DFT results

crystal, space group, system, method, remark, principal component of A(¹⁷O) with the smallest absolute value [MHz], intermediate-magnitude principal value of the ¹⁷O hyperfine tensor [MHz], ¹⁷O principal hyperfine coupling constant (largest in magnitude) [MHz], core spin-polarisation contribution to A_iso(¹⁷O) [MHz]
HfSiO4, #141, "O vacancy, charge +1, spin 1/2, about Cs symmetry, nucleus: O with 1 Si at 1.61 Å and 2 Hf at 2.13 to 2.29 Å, 1.61 Å from the atom with the most spin, mean of 2 alike", HSE06 hybrid DFT, this charge is never the stable one, -20.3, -20.9, -48.4, 7.08
monoclinic HfO2, #14, "Hf-site Sc, charge 0, spin 1/2, about C1 symmetry, nucleus: O with 2 Hf at 2.14 to 2.23 Å and 1 Sc at 2.19 Å, with the most spin", HSE06 hybrid DFT, "a lower, rearranged state exists", 77.2, 77.8, -288, 103
α-quartz SiO2, -, "O-site N, charge 0, spin 1/2, about C1 symmetry, nucleus: O with 2 Si at 1.61 Å, 2.69 Å from the atom with the most spin, the higher in isotropic coupling's size of 2 such", HSE06 hybrid DFT, -, 2.92, 2.97, -15.7, 4.91
beta-Ga2O3, C2/m, "Fe on Ga's site, charge 0, spin 5/2, on the Ga site with 6 O at a mean 2.00 Å, about Cs symmetry, nucleus: O with 2 Ga at 1.83 to 1.95 Å and 1 Fe at 1.96 Å, 1.96 Å from the atom with the most spin, mean of 2 alike", HSE06 hybrid DFT, -, -9.45, -12.1, -18.4, 3.57
wurtzite ZnO, P63mc, "Se on O's site, charge +1, spin 1/2, about C1 symmetry, nucleus: O with 4 Zn at 1.92 to 2.00 Å, 3.25 Å from the atom with the most spin", HSE06 hybrid DFT, -, 0.16, 0.26, -26.9, 7.74
InGaZnO4, #10, "Ga-site Tc, Ga and Zn ordered in rows, charge +2, spin 1, about Cs symmetry, nucleus: O with 1 Tc at 1.78 Å and 2 Zn at 2.09 Å, 1.78 Å from the atom with the most spin", HSE06 hybrid DFT, -, 6.92, 8.36, -27.8, 6.56
monoclinic ZrO2, P21/c, "interstitial F next to interstitial H, charge +1, spin 1/2, about C1 symmetry, nucleus: O with 3 Zr at 2.07 to 2.18 Å and 1 O at 2.25 Å, 2.25 Å from the atom with the most spin", HSE06 hybrid DFT, -, -17.2, -18.1, -116, 28.0
alpha-Al2O3, R-3c, "interstitial H next to interstitial H, charge +1, spin 1/2, about C1 symmetry, nucleus: O with 1 H at 1.76 Å and 4 Al at 1.87 to 2.01 Å, 1.76 Å from the atom with the most spin", HSE06 hybrid DFT, this charge is never the stable one, -40.5, -40.6, -88.6, 12.4